Computed values

| Compound | System | Functional | Remark | Desorption energy of the etch product [eV] |
|---|---|---|---|---|
| 5-fold site on the ScF3(100) surface | reaction Sc(SCH3)* + 2 F* → Sc vacancy + ScF2(SCH3)(g) at a top Sc atom (originally bonded to 5 F), 1.62 nm² surface cell | rev-vdW-DF2//r2SCAN+rVV10 | not checked against measurements; includes a rearrangement of the surface; the vacancy's form may be peculiar to r2SCAN+rVV10 | 5.36 |
| HfF4(100) | reaction Hf(tfac)3* + F* → Hf vacancy + HfF(tfac)3(g) (tfac = trifluoroacetylacetonate) at a top Hf atom (originally bonded to 6 F), 1.52 nm² cell | r2SCAN+rVV10 | not checked against measurements; a state may be metastable; crowded by its periodic images | 4.34 |
| YF3 (010) | reaction YI3* → Y vacancy + YI3(g) at a top Y atom (originally bonded to 8 F), 1.66 nm² surface cell | HSE06-D3(BJ)//r2SCAN+rVV10 | not checked against measurements | 6.08 |
| SrF2 (111) | reaction Sr(CH3COO)2* → Sr vacancy + Sr(CH3COO)2(g) at a top Sr atom (originally bonded to 7 F), 1.29 nm² surface cell | RPBE//r2SCAN+rVV10 | not checked against measurements | 3.50 |
| MnCl2 (10-14) | reaction Mn(OiPr)* + Cl* → Mn vacancy + MnCl(OiPr)(g) at a top Mn atom (originally bonded to 5 Cl), 1.58 nm² surface cell | HSE06-D3(BJ)//r2SCAN+rVV10 | not checked against measurements | 3.30 |
| fluorinated α-phase Al2O3(0001) with 10.2 F per square nanometre | reaction Al(CF3COO)* + 2 F* → Al vacancy + AlF2(CF3COO)(g) at a top Al atom (originally bonded to 3 F and 3 O), 1.37 nm² cell of a rebuilt version of the surface | rev-vdW-DF2//r2SCAN+rVV10 | not checked against measurements; the surface has many rebuilt forms, and lower ones may exist | 4.78 |
| NiF2 (110) | reaction Ni(C2H5)2* → Ni vacancy + Ni(C2H5)2(g) at a top Ni atom (originally bonded to 5 F), 1.20 nm² surface cell | RPBE//r2SCAN+rVV10 | not checked against measurements; electrons also move or pair | 0.08 |
| α-AlF3(01-12) at its sixfold site | reaction Al(tfac)* + 2 F* → Al vacancy + AlF2(tfac)(g) (tfac = trifluoroacetylacetonate) at a top Al atom (originally bonded to 6 F), 1.92 nm² cell | RPBE//r2SCAN+rVV10 | not checked against measurements | 2.46 |
| clean m-ZrO2(-111) | reaction Zr(CF3COO)4* + 4 H* (on O) → Zr vacancy holding 4 H + Zr(CF3COO)4(g) at a top Zr atom (originally bonded to 6 O), 1.33 nm² surface cell | ωB97M-V//r2SCAN+rVV10 | not checked against measurements; a state may be metastable | 7.22 |
| LaCl3 (10-10) | reaction La(tfac)3* → La vacancy + La(tfac)3(g) (tfac = trifluoroacetylacetonate) at a top La atom (originally bonded to 8 Cl), 1.96 nm² surface cell | HSE06-D3(BJ)//r2SCAN+rVV10 | not checked against measurements | 4.13 |
| amorphous-phase HfOF2 | reaction Hf(HCOO)2* + 2 F* → Hf vacancy + HfF2(HCOO)2(g) at a top Hf atom (originally bonded to 6 F), 1.39 nm² surface cell | HSE06-D3(BJ)//r2SCAN+rVV10 | not checked against measurements; a state may be metastable; one site of one small amorphous model | 3.66 |